Computed values

r2SCAN on HSE06 geometries run on m-zirconium dioxide, substitutional Fe on the Zr site (FeZr), charge -1, spin 5/2, about C1 symmetry, nucleus: Zr with 7 O at 2.03 to 2.31 Å, 3.83 Å from the atom with the most spin (remark: not checked against measurements) finished: CQ(⁹¹Zr) = -24.8 MHz